Calculated properties

## AlYSr₂Te₅ in Cmc2₁
r²SCAN+rVV10 results
E_f: -1.53 eV atom⁻¹

## Sb₁₁S₁₈ in P1
r²SCAN+rVV10 results
E_f: -0.22 eV atom⁻¹

## AuLaO₂ in R3̄m
r2SCAN meta-GGA results
E_f: -2.37 eV atom⁻¹

## La2Ir4PtGe3 in P-4m2
r2SCAN meta-GGA results
E_f: -0.77 eV atom⁻¹

## Ta8Nb2Au in C2/m
r2SCAN meta-GGA results
E_f: -0.04 eV atom⁻¹

## UHg₂Rb₂Br₆ in C2/m
r²SCAN+rVV10 results
E_f: -1.39 eV atom⁻¹

## V₄SnS₈ in F4̄3m
r2SCAN meta-GGA results
E_f: -1.05 eV atom⁻¹

## Rh₂MgSb in Fm3̄m
r2SCAN meta-GGA results
E_f: -0.54 eV atom⁻¹

## RbK(N3)2 in I422
r2SCAN meta-GGA results
E_f: -0.18 eV atom⁻¹

## ZnBiO₂F in P4mm
r2SCAN meta-GGA results
E_f: -1.79 eV atom⁻¹

## InRhSb in F4̄3m
r2SCAN meta-GGA results
E_f: -0.43 eV atom⁻¹

## Ag2FeGeS4 in I-4
r2SCAN meta-GGA results
E_f: -0.39 eV atom⁻¹